Simulation summary

InAl3B2Sb6 [P3m1]
functional: r²SCAN
remark: metallic, and in good metals electrons carry most of the heat; the lattice part leaves out scattering by electrons, so may be too high
lowest optical-branch frequency at the BZ center (negative for an imaginary mode): 30.67 cm-1
orientation-averaged phonon thermal conductivity at 300 K: 9.945 W/(m K)
phonon thermal conductivity κph in the plane normal to c at 300 K: 12.73 W/(m K)
Tr(κL)/3 at 300 K with zero isotopic mass variance: 10.21 W/(m K)

TaWNb2S8 [P3m1]
functional: rVV10
theoretical bandgap: 0.0 eV